First-principles data

With HSE06 with spin-orbit coupling, we obtain for Ag2HgSnSe4 (space group I-4) an overall share of the valence edge's spins on one axis in HSE06 of 51 %, a spin splitting at the conduction edge in HSE06 of 0.000 meV, a linear coefficient of the conduction edge's spin splitting in HSE06 of 0.01 eV Å, a share of Rashba's pattern in the conduction edge's spins in HSE06 of 0.00 %, a valley splitting of the valence edge in HSE06 of 0.000 meV and an excess of the least direct gap over the band gap with spin-orbit coupling in HSE06 of 0.00 eV.
Calculations on monoclinic Tl4GeS4 (space group Cc) with HSE06 with spin-orbit coupling yield an overall share of the valence edge's spins on one axis in HSE06 of 75 %, a valley splitting of the valence edge in HSE06 of 0.000 meV and a share of Rashba's pattern in the valence edge's spins in HSE06 of 22 %.